DFT results

[HSE06] diamond cubic Si (space group Fd-3m), S on Si's site next to S on Si's site, charge +1, spin 1/2, about D3d symmetry, nucleus: Si with 4 Si at 2.35 to 2.37 Å, 2.36 Å from the atom with the most spin, mean of 12 alike (remark: probably depends on the cell's size; sensitive to the k-mesh; the isotropic part lacks core polarization): smallest-magnitude principal value of the ²⁹Si hyperfine tensor = 2.61 MHz, intermediate-magnitude principal value of the ²⁹Si hyperfine tensor = 3.38 MHz, largest-magnitude principal value of the ²⁹Si hyperfine tensor = 3.83 MHz
[HSE06] HfSiO4 (space group I41/amd), Si on Hf's site next to Si on Hf's site, charge +3, spin 3/2, about C1 symmetry, nucleus: Si with 4 O at 1.60 to 1.71 Å, part of the defect, 7.06 Å from the atom with the most spin (remark: the isotropic part lacks core polarization): smallest-magnitude principal value of the ²⁹Si hyperfine tensor = -0.02 MHz, intermediate-magnitude principal value of the ²⁹Si hyperfine tensor = 0.21 MHz, largest-magnitude principal value of the ²⁹Si hyperfine tensor = 0.23 MHz
[HSE06] 4H-SiC, defect pair of silicon-site aluminum and carbon-site fluorine, 4H polytype, charge +1, spin 1/2, on the hexagonal site of Si and the quasi-cubic site of C, about Cs symmetry, nucleus: Si with 4 C at 1.87 to 1.89 Å, 3.08 Å from the atom with the most spin (remark: this charge is never the stable one; the isotropic part lacks core polarization): smallest-magnitude principal value of the ²⁹Si hyperfine tensor = -24.6 MHz, intermediate-magnitude principal value of the ²⁹Si hyperfine tensor = -25.2 MHz, largest-magnitude principal value of the ²⁹Si hyperfine tensor = -27.0 MHz